Q: What does r²SCAN give for WNi8 in I4/mmm?
A: The cell volume per atom is 10.9 Å³ per atom.

Q: What does r²SCAN give for ZnNbF6 in P312 (at 20 GPa)?
A: The cell volume per atom is 10.4 Å³ per atom.

Task: estimate the r²SCAN result for SnSi2Ge3 in I-4m2 (-2% uniaxial strain along [001]).
Answer: cell volume per atom 23.3 Å³ per atom

Task: estimate the PBEsol result for Mg3CdSe4 in P-43m.
Answer: cell volume per atom 26.6 Å³ per atom